DFT-PBEsol gives Ti$_6$PtIn in No. 200 (remark: without LO-TO splitting) a highest phonon wavenumber at q = 0 (without LO–TO splitting) of 309 cm-1.

sX-LDA predicts that Si$_7$C in No. 121 (under an applied pressure of 5 GPa) has a calculated E$_{gap}$ of 0.59 eV.

DFT (r2SCAN) predicts that CsCd4P2As in P4/mmm has a ΔE$_f$ of -0.31 eV/atom.

rMGGAC gives MgZn$_5$S$_2$Te$_4$ in No. 8 a CBM effective mass of 0.21 m₀.